DFT results

Calculations on an Rh self-adatom on Rh(100) with r2SCAN+rVV10 (remark: this method missed its lab check on metal adatoms; the program warned about an electronic state) yield an adatom binding energy relative to the free atom (negative = bound) of -4.967 eV.
Calculations on an isolated Co adatom on Co(0001) with 0.25 ML of Ag substituted into the surface layer with r2SCAN+rVV10 (remark: this method missed its lab check on metal adatoms; the added element's arrangement is assumed) yield an adatom binding energy relative to the free atom (negative = bound) of -4.323 eV.
With RPBE, we obtain for a single Ru atom adsorbed on the Cu(100) surface at 1/4 ML S coverage (remark: the same calculation in r2SCAN+rVV10 missed its lab check on metal adatoms; functionals disagree on its spin; the added element's arrangement is assumed) an adatom binding energy relative to the free atom (negative = bound) of -3.761 eV.
Calculations on a single Mo adatom on 1 ML pseudomorphic Pt/Ru(0001) with RPBE (remark: the same calculation in r2SCAN+rVV10 missed its lab check on metal adatoms; the added element's arrangement is assumed) yield an adatom binding energy relative to the free atom (negative = bound) of -2.826 eV.